- LuOsO₄ in P1̄, no. 2: DFT-r2SCAN calculated smallest direct band-gap energy E_g,dir 1.09 eV, calculated energy gap including spin-orbit interaction 0.78 eV
- Al₂GeTe in I4̄2d, no. 122: DFT-HSE06 calculated smallest direct band-gap energy E_g,dir 1.61 eV, calculated energy gap including spin-orbit interaction 1.45 eV, calculated smallest direct gap including spin–orbit coupling (SOC) 1.45 eV
- Tl₂HgPu₃O₁₂ in P1̄, no. 2: r2SCAN+U calculated smallest direct band-gap energy E_g,dir 1.67 eV, calculated energy gap including spin-orbit interaction 1.22 eV
- olivine-type NaGdGeO₄: DFT-HSE06 calculated smallest direct band-gap energy E_g,dir 5.54 eV
- PaOCl₂ in Pbam, no. 55: DFT-HSE06 calculated smallest direct band-gap energy E_g,dir 2.51 eV
- TlCaO₂Cl in P2₁/m, no. 11: DFT-HSE06 calculated smallest direct band-gap energy E_g,dir 3.56 eV, calculated energy gap including spin-orbit interaction 3.16 eV, calculated smallest direct gap including spin–orbit coupling (SOC) 3.57 eV
- SrPTe₃ in P2₁/c, no. 14: DFT-HSE06 calculated smallest direct band-gap energy E_g,dir 1.96 eV, calculated energy gap including spin-orbit interaction 1.77 eV, calculated smallest direct gap including spin–orbit coupling (SOC) 1.91 eV
- Sr₂BiMnS₅ in Cmc2₁, no. 36: DFT-HSE06 calculated smallest direct band-gap energy E_g,dir 0.84 eV, calculated energy gap including spin-orbit interaction 0.67 eV
- Y₂S₆O₂₁ in P1̄, no. 2: DFT-HSE06 calculated smallest direct band-gap energy E_g,dir 7.42 eV, calculated energy gap including spin-orbit interaction 7.39 eV
- CaVSi2O7 in C2: DFT-HSE06 calculated smallest direct band-gap energy E_g,dir 3.30 eV
- NbI₂F₂ in Immm, no. 71: DFT-HSE06 calculated smallest direct band-gap energy E_g,dir 2.86 eV, calculated energy gap including spin-orbit interaction 2.72 eV, calculated smallest direct gap including spin–orbit coupling (SOC) 2.73 eV
- BiMnSe₂Br in C2/m, no. 12: DFT-HSE06 calculated smallest direct band-gap energy E_g,dir 2.10 eV, calculated energy gap including spin-orbit interaction 1.47 eV
- ZnCoSnF₆ in P312, no. 149: DFT-HSE06 calculated smallest direct band-gap energy E_g,dir 4.70 eV, calculated energy gap including spin-orbit interaction 4.52 eV
- BaZn(SeO₃)₂ in P2₁/c, no. 14: DFT-HSE06 calculated smallest direct band-gap energy E_g,dir 5.76 eV, calculated energy gap including spin-orbit interaction 5.72 eV [experiment: BaZn(SeO3)2 (phase not stated): optical gap 3.8 eV (monoclinic)]
- MgCdTe₂ in Pmc2₁, no. 26: GW (G0W0 from r2SCAN) calculated smallest direct band-gap energy E_g,dir 2.89 eV, quasi-particle pole strength at the valence band top 0.78, renormalisation factor Z at the conduction-band minimum 0.80, calculated energy gap including spin-orbit interaction 2.64 eV, calculated smallest direct gap including spin–orbit coupling (SOC) 2.64 eV
- Bi3O3(AsO4) in R3m: DFT-HSE06 calculated smallest direct band-gap energy E_g,dir 3.40 eV, calculated energy gap including spin-orbit interaction 3.06 eV, calculated smallest direct gap including spin–orbit coupling (SOC) 3.19 eV